First-principles data

crystal  space group  system  functional  band gap of the bands used, in HSE06 with spin-orbit coupling [eV]
NaInS₂  R3̄m  -  r²SCAN's bands fitted to HSE06's (with spin-orbit coupling)  2.81
RbYTe₂  P6₃/mmc  -  r²SCAN's bands fitted to HSE06's (with spin-orbit coupling)  1.73
Ag₂CdSiS₄  I4̄2m  -  r²SCAN's bands fitted to HSE06's (with spin-orbit coupling)  2.11
SrGa₄Se₇  Pmn2₁  -  r²SCAN's bands fitted to HSE06's (with spin-orbit coupling)  2.70
ZnSiAsP  I2₁2₁2₁  -  r²SCAN's bands fitted to HSE06's (with spin-orbit coupling)  1.81
ordered In₀.₅Al₀.₅Sb  I4̄2d  temperature: 900, bands: hse06, carriers: holes, doping: 19  r²SCAN's bands fitted to HSE06's (with spin-orbit coupling)  1.15
Rb2SiAs2  Ibam  -  r²SCAN's bands fitted to HSE06's (with spin-orbit coupling)  1.70
Cu₂MgSiSe₄  Pmn2₁  -  r²SCAN's bands fitted to HSE06's (with spin-orbit coupling)  2.08
Li₂SrSiTe₄  I4̄2m  -  r²SCAN's bands fitted to HSE06's (with spin-orbit coupling)  1.24
chalcopyrite LiGaTe₂  I4̄2d  -  r²SCAN's bands fitted to HSE06's (with spin-orbit coupling)  2.24
BiGaO3  Pcca  -  r²SCAN's bands fitted to HSE06's (with spin-orbit coupling)  2.91
PbBi₂Se₄  R3̄m  -  r²SCAN's bands fitted to HSE06's (with spin-orbit coupling)  0.06
ordered Mg₀.₂Zn₀.₈Se  I4̄  temperature: 600, bands: hse06, carriers: electrons, doping: 19  r²SCAN's bands fitted to HSE06's (with spin-orbit coupling)  2.57
γ-orthorhombic B  -  -  r²SCAN's bands fitted to HSE06's (with spin-orbit coupling)  2.21
CaPb₂O₃  Pnma  -  r²SCAN's bands fitted to HSE06's (with spin-orbit coupling)  2.39
Mg2SeS  P-4m2  -  r²SCAN's bands fitted to HSE06's (with spin-orbit coupling)  3.72